## InAlSb$_2$ (#122)
r²SCAN+rVV10 results
bulk modulus K: 52 GPa

## La2AgAuZn4 (Amm2)
DFT (r2SCAN) results
bulk modulus K: 75 GPa

## SrLaGaGe (#38)
DFT (r2SCAN) results
bulk modulus K: 48 GPa

## Nb5Mo4Mn (P4/mmm)
DFT (r2SCAN) results
bulk modulus K: 191 GPa

## Sr$_3$CuIrO$_6$ (#15)
DFT (r2SCAN) results
bulk modulus K: 111 GPa

## YScIn2O6 (R3)
DFT (r2SCAN) results
bulk modulus K: 169 GPa

## Mg$_2$TiGa (#123)
DFT (r2SCAN) results
bulk modulus K: 70 GPa

## Ta$_2$AlC (#160)
DFT (r2SCAN) results
bulk modulus K: 207 GPa
expt.: Ta2AlC (MAX 211): bulk modulus = 251 GPa (anvil cell compression)

## MgFeP4O12 (C2/c)
r²SCAN+U results
bulk modulus K: 69 GPa

## Sc$_9$Al$_3$O$_2$ (#164)
DFT (r2SCAN) results
bulk modulus K: 91 GPa

## Sc16O15 (R-3m)
DFT (r2SCAN) results
bulk modulus K: 181 GPa

## SrCaCoF$_6$ (#163)
r²SCAN+U results
bulk modulus K: 65 GPa

## RhPtZn2 (P4/mmm)
DFT (r2SCAN) results
bulk modulus K: 198 GPa

## Nb$_3$S$_4$ (#176)
DFT (r2SCAN) results
bulk modulus K: 94 GPa

## RbCeNiS$_3$ (#63)
r²SCAN+rVV10 results
bulk modulus K: 35 GPa

## PtSnS4 (C2/m)
r²SCAN+rVV10 results
bulk modulus K: 45 GPa